Calculated properties

crystal	functional	5d-projected local density of states at the Fermi level per eV per barium atom	4d-projected local density of states at the Fermi level per eV per ruthenium atom	2p-projected local density of states at the Fermi level per eV per oxygen atom
cubic perovskite barium ruthenate	r²SCAN	0.023	0.83	0.11